Calculated properties

crystal  symmetry  functional  remark  highest phonon wavenumber at q = 0 (without LO–TO splitting) [1/cm]
RhCo  P-6m2  GGA-PBEsol  without LO-TO splitting  280
ZrSnN2Cl2  C2/m  PET-OMat-S+D3(BJ) (machine-learned potential)  without LO-TO splitting  662
HfTiN2  Pmmn  GGA-PBE  without LO-TO splitting  658
VCrO2Cl2  Pmm2  LDA+U  without LO-TO splitting  653
PbSnSTe  R3m  GGA-PBE  without LO-TO splitting  160
RuNi2Cu2  C2/m  SevenNet-l3i5 (machine-learned potential)  without LO-TO splitting  243
Hg4ZnTe5  Imm2  DFT-LDA  without LO-TO splitting  182
TaWS4  Cm  PBE+D3(BJ)  without LO-TO splitting  403
InGaSe2  R3m  PET-OMAD-S+D3(BJ) (machine-learned potential)  without LO-TO splitting  269
BeGePAs  R3m  MACE-MPA-0 (machine-learned potential)  without LO-TO splitting  490
WMoS2Te2  Cm  PET-MAD-S 1.6+D3(BJ) (machine-learned potential)  without LO-TO splitting  390
Sn5S7Se3  Cm  PET-OMAD-S+D3(BJ) (machine-learned potential)  without LO-TO splitting  319
BaCuNiAs2  I-4m2  PET-OMat-S (machine-learned potential)  without LO-TO splitting  214
Zn3Si2GeN6  P31m  PET-MAD-S 1.6+D3(BJ) (machine-learned potential)  without LO-TO splitting  1004
Hf2N2ClBr  R3m  MACE-MPA-0+D3(BJ) (machine-learned potential)  without LO-TO splitting  598
Si3C2Ge  I-4m2  GGA-PBEsol  without LO-TO splitting  739